First-principles data

- Co2Pt3Ni4 (C2/m, monoclinic): EAM (force field) V/N 11.9 Å³/atom
- Sc4NbCo5 (P4/mmm, tetragonal): r2SCAN meta-GGA formation energy from the elements -0.30 eV per atom
- Ba4CaF10 (I4/m), (100) surface, 9.5 Å film: HSE06 hybrid DFT calculated E_g^dir 5.611 eV
- CrMn2Si (Fm-3m, cubic), Mn-site Co, 1 out of 16: DFT (PBEsol) substitution energy -0.05 eV
- chalcopyrite CuAlS2 (I-42d), Sb substituting for Cu, 1 in 10: optB86b-vdW calculated largest gap near E_F 0.935 eV, calculated HOMO-LUMO gap 0.935 eV [experiment: undoped CuAlS2 (I-42d): band gap = 3.45 eV]
- LuAlSi (Cmcm, orthorhombic): DFT (PBEsol) V/N 18.0 Å³/atom
- SrSnSeS (Cm, monoclinic): DFT (PBEsol) V/N 27.1 Å³/atom
- (11-20) InGa4P2Sb3 surface (R3m, rhombohedral), slab thickness = 4.2 Å: HSE06 hybrid DFT (remark: doubtful: it includes the strain energy of another functional's geometry) surface formation energy 0.42 J/m^2
- B2PAs (I-42d, tetragonal): r2SCAN meta-GGA lattice parameter a 4.659 Å, cell parameter along the c axis 9.305 Å
- Sc2MoO6 (P4_2/mnm, tetragonal): DFT (PBEsol) V/N 11.6 Å³/atom
- ZrPdSi (Pnma, orthorhombic), Zr-site Bi, 1 out of 8: r2SCAN meta-GGA lattice parameter a 6.663 Å, b-axis lattice constant 3.953 Å, cell parameter along the c axis 7.657 Å, average bond length at the dopant site (15 nearest neighbors) 3.139 Å, ΔV/V (per-atom volumes) 2.409 %
- CdZn2Te3 (Imm2), (010) surface, 6.6 Å film: DFT (PBEsol) electron affinity (EA) 3.83 eV
- ordered W0.5Mo0.5, (100)-oriented slab, thickness ≈ 8 Å, Nb substituted for the outermost Mo: DFT-LDA DOS near E_F (about ±0.2 eV) 0.932 states/eV per atom
- SrGe2As2 (R-3m, rhombohedral), 2D sheet, 3-layer slab: MGGAC electron affinity (EA) 3.82 eV
- BaLa2Co (R3m, rhombohedral): HSEsol DOS near E_F (about ±0.2 eV) 0.803 states/eV per atom, average v_F 3.695 10⁵ m/s
- Cs2Rh2SeS3 (Cm): HSE06 hybrid DFT average distance d_avg from Se to the 3 nearest atoms 2.500 Å, average distance d_avg from S to the 3 nearest atoms 2.430 Å
- BeHgS2 (Pmn2_1, orthorhombic): sX-LDA reciprocal of the direction-averaged inverse hole effective mass 0.885 m_0
- La2BiO2 (I4/mmm, tetragonal), O-site S, 1 out of 10: optPBE-vdW DOS near E_F (about ±0.4 eV) 0.202 states/eV per atom
- L12 TaCo3, Co-site Li, 1 out of 24: DFT (PBEsol) substitution energy 1.35 eV
- Ba6Au3Cu9Zn2As10 (P1, triclinic), middle pair: r2SCAN meta-GGA (remark: doubtful) E(pair) − E(isolated defects) 0.237 eV
- Mg2Cu2HfSiO8 (C2/m, monoclinic): MACE-MPA-0 (machine-learned potential) θ_D^el 473.5 K
- (0001) TaZn3 surface (P6_3/mmc, hexagonal), slab thickness = 20.0 Å: vdW-DF3-opt1 (remark: doubtful: it includes the strain energy of another functional's geometry) surface formation energy 2.06 J/m^2
- Ba2Mg3In4Al (C222), Sn substituting for Mg (4-fold site), 1 in 9: DFT-LDA DOS near E_F (about ±0.4 eV) 0.437 states/eV per atom
- CaCO3 (P-1), (001) surface, 18.7 Å film: HSE06 hybrid DFT surface formation energy 0.37 J/m^2 [experiment: CaCO3 (R-3c): surface energy = 0.23 J/m² (single crystal, 298 K)]